rev-vdW-DF2 run on trigonal W3TaS5Se3 (P3m1, #156), on the lattice of W3VS5Se3 finished: density of states within about 0.4 eV of the Fermi energy = 0.232 states/eV per atom
DFT (LDA) run on hexagonal InBN2 (P-6m2, #187) finished: density of states within about 0.4 eV of the Fermi energy = 0.301 states/eV per atom
DFT (r2SCAN) run on hexagonal Ti3AlSi2 (P63/mmc, #194) finished: density of states within about 0.4 eV of the Fermi energy = 0.515 states/eV per atom
rSCAN run on VNbO4 (P-421m), spins ferromagnetic finished: density of states within about 0.4 eV of the Fermi energy = 0.202 states/eV per atom, spin polarisation of the electronic states near the Fermi level = 95.56 %, largest local spin magnetic moment μ_spin = 1.720 Bohr magnetons
DFT-PBEsol run on orthorhombic Zr3NbO8 (Pmm2, #25) (remark: doubtful) finished: density of states within about 0.4 eV of the Fermi energy = 0.305 states/eV per atom
DFT-PBEsol run on hexagonal Na8InHg3Pb4 (P-6m2, #187) finished: density of states within about 0.4 eV of the Fermi energy = 0.294 states/eV per atom
DFT-PBE run on γ-Co2SiO4, at 4 GPa finished: density of states within about 0.4 eV of the Fermi energy = 0.584 states/eV per atom, spin polarisation of the electronic states near the Fermi level = -97.41 %, largest local spin magnetic moment μ_spin = 2.590 Bohr magnetons; vs experimental value: Co2SiO4 (Pnma) at ambient pressure: ordered moment = 3.9 μB (for Co, 4.2 K, Co1 (4a) site, neutron diffraction)
DFT-PBEsol run on Ti5NbN6 (P-3m1) finished: density of states within about 0.4 eV of the Fermi energy = 0.428 states/eV per atom
DFT (r2SCAN) run on monoclinic AuAg9InSb (Pm, #6) finished: density of states within about 0.4 eV of the Fermi energy = 0.245 states/eV per atom
DFT-PBE run on cubic CoP3 (Im-3, #204), +1.5% biaxial strain in the (111) plane (remark: doubtful) finished: density of states within about 0.4 eV of the Fermi energy = 0.053 states/eV per atom
vdW-DF2 run on orthorhombic CoNi3Si8 (Pmmm, #47), -0.75% biaxial strain in the (001) plane finished: density of states within about 0.4 eV of the Fermi energy = 0.187 states/eV per atom
DFT-PBE run on trigonal In3NAsSb (P3m1, #156), at 1.5 GPa finished: density of states within about 0.4 eV of the Fermi energy = 0.147 states/eV per atom
DFT-PBEsol run on rhombohedral TiNb6N7 (R-3m, #166) finished: density of states within about 0.4 eV of the Fermi energy = 0.463 states/eV per atom
revPBE run on monoclinic WMo6C7 (Cm, #8), -1% biaxial strain in the (100) plane finished: density of states within about 0.4 eV of the Fermi energy = 0.216 states/eV per atom
LAK run on trigonal Ga6N3AsP2 (P31m, #157) finished: density of states within about 0.4 eV of the Fermi energy = 0.060 states/eV per atom
DFT-PBEsol run on orthorhombic Mn3Fe9Co4 (Pmmm, #47), +1.5% uniaxial strain along [001] finished: density of states within about 0.4 eV of the Fermi energy = 0.979 states/eV per atom, spin polarisation of the electronic states near the Fermi level = 19.36 %, largest local spin magnetic moment μ_spin = 2.492 Bohr magnetons
GFN1-xTB (tight binding) run on NbMo3S7Se (P3m1), at 2 GPa finished: density of states within about 0.4 eV of the Fermi energy = 0.286 states/eV per atom
DFT-PBE run on monoclinic HfWTi2O8 (Pm, #6), +0.5% biaxial strain in the (001) plane (remark: doubtful) finished: density of states within about 0.4 eV of the Fermi energy = 0.424 states/eV per atom
DFT-PBE run on monoclinic Co3Ni2Si10 (C2/m, #12), -2% uniaxial strain along [001] finished: density of states within about 0.4 eV of the Fermi energy = 0.228 states/eV per atom, strain energy Es = 4.519 meV per atom, longitudinal stress in uniaxial tension (+) or compression (−) = -5.562 GPa
rVV10 run on rhombohedral ZnAl2P2I2 (R3m, #160), at 3 GPa finished: density of states within about 0.4 eV of the Fermi energy = 0.358 states/eV per atom
DFT-PBE run on monoclinic Ni4GeSi (C2/m, #12) finished: density of states within about 0.4 eV of the Fermi energy = 0.547 states/eV per atom
PBE+D3(BJ) run on orthorhombic Ta2WMoS8 (Pmm2, #25), +2.4% uniaxial strain along [100] finished: density of states within about 0.4 eV of the Fermi energy = 0.410 states/eV per atom, strain energy Es = 6.279 meV per atom, longitudinal stress in uniaxial tension (+) or compression (−) = 4.602 GPa
DFT-PBEsol run on trigonal Nb6WC2P5 (P3m1, #156) finished: density of states within about 0.4 eV of the Fermi energy = 0.373 states/eV per atom
DFT-PBEsol run on rhombohedral CaFe4O8 (R-3m, #166) finished: density of states within about 0.4 eV of the Fermi energy = 0.624 states/eV per atom, spin polarisation of the electronic states near the Fermi level = -99.00 %, largest local spin magnetic moment μ_spin = 1.318 Bohr magnetons
PBE+D3(BJ) run on TaPt3S2Se6 (Pm), -1% biaxial strain in the (010) plane (remark: doubtful) finished: density of states within about 0.4 eV of the Fermi energy = 0.264 states/eV per atom
DFT-PBEsol run on tetragonal Ti5CoAl10 (P4mm, #99) finished: density of states within about 0.4 eV of the Fermi energy = 0.558 states/eV per atom
WC run on Y-123 (YBa2Cu3O7), +2% uniaxial strain along [100], other dimensions held (remark: doubtful) finished: density of states within about 0.4 eV of the Fermi energy = 0.360 states/eV per atom
DFT-PBEsol run on LuLa4Sc3Si4 (C2/m), -0.5% uniaxial strain along [001] finished: density of states within about 0.4 eV of the Fermi energy = 1.089 states/eV per atom, strain energy Es = 0.237 meV per atom, longitudinal stress in uniaxial tension (+) or compression (−) = -0.576 GPa
DFT-PBEsol run on trigonal WSiC2 (P3m1, #156), -0.75% biaxial strain in the (0001) plane finished: density of states within about 0.4 eV of the Fermi energy = 0.335 states/eV per atom, strain energy Es = 1.963 meV per atom, ⟨σ∥⟩ (tension positive) = -3.568 GPa
DFT-PBEsol run on cubic BaFeO3 (Pm-3m, #221), spins ferromagnetic finished: density of states within about 0.4 eV of the Fermi energy = 0.243 states/eV per atom, spin polarisation of the electronic states near the Fermi level = -20.72 %, largest local spin magnetic moment μ_spin = 2.696 Bohr magnetons
AM05 run on rhombohedral LaNi3 (R-3m, #166), +1% biaxial strain in the (0001) plane (remark: doubtful) finished: density of states within about 0.4 eV of the Fermi energy = 0.839 states/eV per atom
DFT-PBE run on hexagonal WAl5 (P6322, #182) finished: density of states within about 0.4 eV of the Fermi energy = 0.178 states/eV per atom, Hill shear modulus = 100.8 GPa, VRH-averaged elastic modulus E = 239.1 GPa, stiffness matrix element C11 = 246.8 GPa, stiffness matrix element C12 = 61.69 GPa, stiffness matrix element C13 = 59.94 GPa